HSE06 predicts that RbZn2ScS4 (space group P-3m1) has a calculated bandgap energy of 2.86 eV.